Crystal, Symmetry, Case, Functional, Remark, Result
scandium disilicide, #63, +4.5% [010]/[100] shear strain, HSE06 hybrid DFT, -, density of states within about 0.2 eV of the Fermi energy 0.298 states/eV per atom; strain energy per atom 9.536 meV atom⁻¹; shear component of the stress tensor 4.000 GPa
Pb2CuO2Cl2, #139, -, DFT-LDA, -, density of states within about 0.2 eV of the Fermi energy 0.168 states/eV per atom
ordered Ta0.3Nb0.7, #12, -, HSE06 hybrid DFT, -, density of states within about 0.2 eV of the Fermi energy 1.151 states/eV per atom
BePbSn2As4, #82, -, MS-PBEl, -, density of states within about 0.2 eV of the Fermi energy 0.476 states/eV per atom
NiPt3Te4, Fmmm, -, r2SCAN meta-GGA, -, density of states within about 0.2 eV of the Fermi energy 0.137 states/eV per atom
Ti3In5, #47, -, DFT-LDA, -, density of states within about 0.2 eV of the Fermi energy 0.624 states/eV per atom
Ti2Cu4Ni2B, #139, same cell size and shape as Ti2Rh4Ni2B, BEEF-vdW, -, density of states within about 0.2 eV of the Fermi energy 1.099 states/eV per atom; near-E_F spin polarization 29.22 %; largest single-site spin moment (m_max) 0.878 μB
CrMoFe2As4, #6, -, HISS, -, density of states within about 0.2 eV of the Fermi energy 0.227 states/eV per atom; near-E_F spin polarization 40.97 %; largest single-site spin moment (m_max) 3.270 μB
VNb2S3Se3, P3m1, -, r2SCAN+rVV10, -, density of states within about 0.2 eV of the Fermi energy 0.592 states/eV per atom; near-E_F spin polarization 31.68 %; largest single-site spin moment (m_max) 1.328 μB
scandium arsenide, #194, -, revTPSS, -, density of states within about 0.2 eV of the Fermi energy 0.173 states/eV per atom; average Fermi velocity 4.940 10⁵ m/s
NbS, P-6m2, "+1.5% uniaxial strain along [1-100], other dimensions held", HSE06 hybrid DFT, -, density of states within about 0.2 eV of the Fermi energy 0.522 states/eV per atom; average Fermi velocity 6.696 10⁵ m/s; strain energy per atom 3.261 meV atom⁻¹; axial stress under uniaxial loading (tensile positive) 4.474 GPa
Ta3Nb2Ni, #65, -, SCAN+rVV10, -, density of states within about 0.2 eV of the Fermi energy 0.894 states/eV per atom
Hf4ZrRh, #123, uniaxial [001] strain of +1%, DFT-LDA, -, density of states within about 0.2 eV of the Fermi energy 1.039 states/eV per atom
HfZr2Se6, #164, -, DFT-LDA, doubtful: it relaxed to a cell whose proportions differ from the given one's by over 8%, density of states within about 0.2 eV of the Fermi energy 0.330 states/eV per atom
Mg4Pt3Cd, #123, -, r2SCAN meta-GGA, -, density of states within about 0.2 eV of the Fermi energy 0.296 states/eV per atom
Pd2AuBi4, #166, under 1 GPa pressure, DFT (PBEsol), -, density of states within about 0.2 eV of the Fermi energy 0.387 states/eV per atom